Formula & Symmetry & Case & Functional & Result \\
\hline
SnSi$_7$ & #35 & (010) surface, d$_{slab}$ = 4.8 Å, hydrogen termination & PET-MAD-S 1.6 (machine-learned potential) & surface energy referenced to the bulk and molecular H$_2$ 0.450 J/m2 \\
ZnPtY & #107 & (110) surface, 12.4 Å slab & DFT-PBEsol & electron work function 3.6 eV \\
Bi$_2$Sb$_2$SeTe$_5$ & #6 & - & PET-OMat-S+D3(BJ) (machine-learned potential) & lowest optical phonon frequency at Γ (imaginary shown as negative) 39.89 cm-1 \\
Sb$_4$SeS$_5$ & #8 & - & PET-OMAD-S+D3(BJ) (machine-learned potential) & cell volume per atom 23 A^3/atom \\